Calculated properties

Task: estimate the B2GP-PLYP-D3(BJ)//ωB97X-D3(BJ) result for gas-phase SeOF4 fragmenting into SeF4 and atomic oxygen (remark: not checked against measurements).
Answer: D_0 1.77 eV

Task: estimate the r2SCAN-D4//ωB97X-D3(BJ) result for the gas-phase dissociation SiMe2(NMe2) → SiMe2 + NMe2 (remark: not checked against measurements).
Answer: D_0 2.98 eV

Q: What does CCSD(T)//ωB97X-D3(BJ) give for gas-phase ZrCl(OH)3 fragmenting into Zr(OH)3 and atomic chlorine (remark: not checked against measurements)?
A: The D_0 is 5.13 eV.

Q: What does PBE0-D3(BJ)//ωB97X-D3(BJ) give for the gas-phase dissociation Mo(OMe)3 → Mo(OMe)2 + OCH3 (remark: not checked against measurements; a ground state's spin is unsure)?
A: The D_0 is 4.12 eV.

Task: estimate the r2SCAN-D4//ωB97X-D3(BJ) result for the gas-phase dissociation AlMe2(OEt) → AlMe2 + OEt (remark: not checked against measurements; a structure keeps a stray imaginary mode).
Answer: D_0 4.69 eV

Q: What does PBE0-D3(BJ)//ωB97X-D3(BJ) give for the gas-phase dissociation SiCpMe3 → SiCpMe2 + CH3 (remark: not checked against measurements)?
A: The D_0 is 3.77 eV.

Task: estimate the r2SCAN-D4//ωB97X-D3(BJ) result for gas-phase HOCl fragmenting into ClO and atomic hydrogen (remark: not checked against measurements).
Answer: D_0 3.76 eV

Q: What does CCSD(T)//ωB97X-D3(BJ) give for the reaction Pd(CO)2(g) → Pd(CO)(g) + CO(g) (remark: not checked against measurements)?
A: The D_0 is 1.42 eV.

Task: estimate the ωB97M-V//ωB97X-D3(BJ) result for gas-phase TaClBr2 fragmenting into TaClBr and atomic bromine (remark: not checked against measurements; a ground state's spin is unsure).
Answer: D_0 4.05 eV

Task: estimate the CCSD(T)//ωB97X-D3(BJ) result for BiF → Bi + F (gas phase) (remark: not checked against measurements).
Answer: D_0 3.85 eV

Q: What does ωB97M-V//ωB97X-D3(BJ) give for gas-phase SnH3Br fragmenting into SnH2Br and atomic hydrogen (remark: not checked against measurements)?
A: The D_0 is 3.12 eV.

Task: estimate the CCSD(T)//ωB97X-D3(BJ) result for the gas-phase dissociation SiH2(nPr) → SiH(nPr) + H (remark: not checked against measurements).
Answer: D_0 2.85 eV

Task: estimate the r2SCAN-D4//ωB97X-D3(BJ) result for gas-phase GaOF fragmenting into GaO and atomic fluorine (remark: not checked against measurements).
Answer: D_0 4.63 eV

Q: What does CCSD(T)//ωB97X-D3(BJ) give for gas-phase SiH2(NiPr2) fragmenting into SiH(NiPr2) and atomic hydrogen (remark: not checked against measurements)?
A: The D_0 is 2.09 eV.

Q: What does r2SCAN-D4//ωB97X-D3(BJ) give for the gas-phase dissociation InEt2Cl → InEt2 + Cl (remark: not checked against measurements)?
A: The D_0 is 4.31 eV.

Task: estimate the B2GP-PLYP-D3(BJ)//ωB97X-D3(BJ) result for the gas-phase dissociation HfCp2Me → HfCp2 + CH3 (remark: not checked against measurements; a ground state's spin is unsure).
Answer: D_0 3.21 eV

Task: estimate the ωB97M-V//ωB97X-D3(BJ) result for the gas-phase dissociation Ti(NH2)(NMe2)2 → Ti(NH2)(NMe2) + NMe2 (remark: not checked against measurements; a structure keeps a stray imaginary mode).
Answer: D_0 3.53 eV

Q: What does r2SCAN-D4//ωB97X-D3(BJ) give for the reaction GaH2(AsH3)(g) → GaH2(g) + AsH3(g) (remark: not checked against measurements)?
A: The D_0 is 0.44 eV.

Q: What does B2GP-PLYP-D3(BJ)//ωB97X-D3(BJ) give for gas-phase PbH4 fragmenting into PbH3 and atomic hydrogen (remark: not checked against measurements)?
A: The D_0 is 2.75 eV.

Task: estimate the B2GP-PLYP-D3(BJ)//ωB97X-D3(BJ) result for the gas-phase dissociation n-Si4H10 → Si2H5 + Si2H5 (parent molecule: tetrasilane) (remark: not checked against measurements).
Answer: D_0 3.12 eV

Task: estimate the r2SCAN-D4//ωB97X-D3(BJ) result for the gas-phase dissociation GeCl3(NH2) → GeCl2(NH2) + Cl (remark: not checked against measurements).
Answer: D_0 3.74 eV

Q: What does ωB97M-V//ωB97X-D3(BJ) give for the reaction RhCl(CO)3(g) → RhCl(CO)2(g) + CO(g) (remark: not checked against measurements)?
A: The D_0 is 1.29 eV.

Q: What does PBE0-D3(BJ)//ωB97X-D3(BJ) give for gas-phase SnHI2 fragmenting into SnI2 and atomic hydrogen (remark: not checked against measurements)?
A: The D_0 is 1.19 eV.

Q: What does r2SCAN-D4//ωB97X-D3(BJ) give for the gas-phase dissociation SnMe3(dmp) → SnMe2(dmp) + CH3 (dmp: 3-dimethylaminopropyl) (remark: not checked against measurements)?
A: The D_0 is 2.60 eV.

Q: What does ωB97M-V//ωB97X-D3(BJ) give for the gas-phase dissociation Hf(NMe2)2(OH)2 → Hf(NMe2)(OH)2 + NMe2 (remark: not checked against measurements)?
A: The D_0 is 3.98 eV.

Task: estimate the B2GP-PLYP-D3(BJ)//ωB97X-D3(BJ) result for the gas-phase dissociation TaF5(thf) → TaF4(thf) + F (thf: tetrahydrofuran) (remark: not checked against measurements).
Answer: D_0 6.40 eV

Q: What does PBE0-D3(BJ)//ωB97X-D3(BJ) give for gas-phase CHClI fragmenting into CHCl and atomic iodine (remark: not checked against measurements; a ground state's spin is unsure)?
A: The D_0 is 2.66 eV.

Q: What does B2GP-PLYP-D3(BJ)//ωB97X-D3(BJ) give for the gas-phase dissociation SiEt2Cl2 → SiEtCl2 + C2H5 (remark: not checked against measurements)?
A: The D_0 is 3.73 eV.

Task: estimate the r2SCAN-D4//ωB97X-D3(BJ) result for gas-phase ClF2 fragmenting into ClF and atomic fluorine (remark: not checked against measurements).
Answer: D_0 1.30 eV

Q: What does ωB97M-V//ωB97X-D3(BJ) give for the gas-phase dissociation GaMe(OSiMe3) → GaMe + OSiMe3 (remark: not checked against measurements)?
A: The D_0 is 3.01 eV.

Task: estimate the ωB97M-V//ωB97X-D3(BJ) result for the gas-phase dissociation AlMe2(NEtMe) → AlMe2 + NEtMe (remark: not checked against measurements).
Answer: D_0 4.11 eV

Q: What does PBE0-D3(BJ)//ωB97X-D3(BJ) give for the gas-phase dissociation C2F5Br → CF2BrCF2 + F (parent molecule: bromopentafluoroethane) (remark: not checked against measurements)?
A: The D_0 is 5.08 eV.